First-principles data

[HSE06 on r²SCAN+rVV10 geometries] rs-AlN doped with 8.33 cation% Be and 8.33 anion% O, no applied stress, one SQS realization with cell contents Al44Be4N44O4 (remark: the same calculation in r2SCAN+rVV10 missed its lab check): energy relative to the wurtzite phase = 300.1 meV per formula unit
[LDA] Gd-doped zinc-blende AlN (25% of cations replaced), no applied stress, one SQS realization with cell contents Al36Gd12N48 (remark: not checked against measurements): energy relative to the wurtzite phase = 104.2 meV per formula unit
[r2SCAN] GaN in the flat-layer P6_3/mmc-type hexagonal structure (planarity imposed), 33.3% of cation sites occupied by Y, no applied stress, one SQS realization with cell contents Ga32Y16N48 (remark: not checked against measurements): energy relative to the wurtzite phase = 256.4 meV per formula unit
[r²SCAN+rVV10] La-doped zinc-blende Al0.75Sc0.25N (4.17% of cations replaced), no applied stress, one SQS realization with cell contents Al34Sc12La2N48 (remark: not checked against measurements): energy relative to the wurtzite phase = 112.3 meV per formula unit
[r2SCAN] AlN in the flat-layer P6_3/mmc-type hexagonal structure (planarity imposed), 16.7% of cation sites occupied by Gd, no applied stress, one SQS realization with cell contents Al40Gd8N48 (remark: not checked against measurements): energy relative to the wurtzite phase = 274.0 meV per formula unit
[LDA] Mg+V co-substituted AlN in the zinc blende structure (cation site fractions: Mg 4.17%, V 2.08%), no applied stress, one SQS realization with cell contents Al45Mg2VN48 (remark: not checked against measurements): energy relative to the wurtzite phase = 56.2 meV per formula unit
[PBEsol] B3 (zinc blende) Al0.67Sc0.33N containing 6.25 at.% substitutional Zn (cation-site basis) and 2.08% compensating V_N (N-site basis), no applied stress, one SQS realization with cell contents Al29Sc16Zn3N47 (remark: not checked against measurements): energy relative to the wurtzite phase = 106.2 meV per formula unit
[r²SCAN+rVV10] ZnO in the flat-layer P6_3/mmc-type hexagonal structure (planarity imposed), 33.3% of cation sites occupied by Be, no applied stress, one SQS realization with cell contents Zn32Be16O48 (remark: not checked against measurements): energy relative to the wurtzite phase = 208.8 meV per formula unit